First-principles data

- an O vacancy near the interface of Al2O3 on Al0.25Ga0.75N(0001), 0.8 Å into the amorphous Al2O3 from interface 1, the Ga face, (0001), of Al0.25Ga0.75N against Al2O3: DFT-HSE06 (remark: one site in one model; a nearby site is lower; a lower state of another sort isn't counted; a lower structure may be missing; this method missed its lab check) energy of the +2/0 transition level relative to the valence-band edge of Al0.25Ga0.75N 2.37 eV